DFT results

In3Se2S2 [C2/m] was studied in DFT-r2SCAN, where its magnetic moment per atom equals 0.00 μ_B/atom.
Within DFT-r2SCAN, Mg2Si2As3P [No. 5] is found to have a formation energy from the elements of -0.45 eV per atom.
a (1 0 1)-oriented Zr2Ga3 surface [No. 43] was studied in DFT-PBEsol, where its surface formation energy equals 1.81 J m-2.
A neon interstitial in Ta11V4 [No. 136] was studied in DFT-r2SCAN (remark: with a doubt in its output), where its Ne binding energy (one added atom) equals -6.59 eV.